crystal, symmetry, system, theory, remark, magnetic moment [μB per atom]
NiCr2TiO6, #146, -, PBEsol+U, -, 0.40
Na2HgMnCl6, #146, alternating spin-up and spin-down (0001) planes, DFT-PBEsol, -, 0.00
SrMnBi2, I-4m2, at 1.5 GPa, WC, -, 0.00
Fe2PbSi, #123, -, vdW-DF2, -, 0.88
Co2Pt2PdNi, #99, +0.75% isotropic strain within the (001) plane, DFT (r2SCAN), -, 1.03
Co5AlCu, #107, -, DFT-PBEsol, -, 0.92
iron oxychloride, -, 2D form, HSEsol, not the ground state, 1.67
Ca2CrO4, #139, -, PBEsol+SOC, -, 0.27